{"compound": "K2Li4AsSb", "space_group": "No. 25", "method": "BLYP", "volume per atom [Å³/atom]": 27}